{"compound": "TaPTe", "space_group": "C2/m, #12", "method": "DFT-HSE06", "calculated band gap [eV]": 0.00}
{"compound": "FrAgF₅", "space_group": "C2/m, #12", "system": "+2% biaxial strain in (010), no Poisson relaxation", "method": "PET-MAD-S 1.6 (machine-learned potential)", "lowest optical phonon at the zone centre (negative if imaginary) [cm⁻¹]": -100.3}
{"compound": "BiGaSO6", "space_group": "P312", "method": "HLE17", "mean electron mass [m_e]": 0.78}
{"compound": "CsNa₂SbSe₃S", "space_group": "Cm, #8", "method": "r2SCAN+SOC", "hole mass (harmonic mean over directions) [m_e]": 1.603, "energy of mixing from CsNa2SbSe4 and CsNa2SbS4 in the I-42m structure [meV/atom]": 1.081}
{"compound": "Ti₃Ru", "space_group": "Immm, #71", "system": "biaxially strained by +1% in the (001) plane", "method": "DFT-r2SCAN", "lattice constant a [Å]": 3.130, "lattice constant b [Å]": 4.529, "lattice constant c [Å]": 8.954, "density [g/cm³]": 6.401, "mean distance to the nearest neighbour [Å]": 2.615, "shortest distance from Ti to its first shell of neighbours [Å]": 2.569}
{"compound": "Mo₄MgGeC₂", "space_group": "P6̄m2, #187", "method": "DFT-PBEsol", "phonon-limited resistivity at 300 K [μΩ cm]": 31.8}
{"compound": "KCP", "space_group": "Cc, #9", "method": "DFT (LDA)", "volume [Å³/atom]": 25.5}
{"compound": "BeZn₃Se₄", "space_group": "P4̄3m, #215", "method": "DFT-r2SCAN", "volume [Å³/atom]": 21.3}